Computed values

r2SCAN+rVV10 gives initially unpassivated nickel (100) surface with hydrogen adsorbed to an areal density of 8.3 atoms/nm² (0.96 nm² cell) (remark: from a provisional projection) an initial mean ICOHP of intact Ni–Ni backbonds, surface Ni later bonded to 2 added H of -1.15 eV and a post-modification mean ICOHP of surviving Ni-Ni back bonds at surface Ni bonded to 2 added H of -0.97 eV. r2SCAN+rVV10 gives initially bare NiAl(110), after adsorbing 1.1 O per nm² (0.92 nm² cell) (remark: from a provisional projection) an initial mean ICOHP of intact Al–Ni backbonds, surface Al later bonded to 1 added O of -1.42 eV and a mean ICOHP per intact Al–Ni back bond in the modified surface, surface Al carrying 1 added O of -1.23 eV.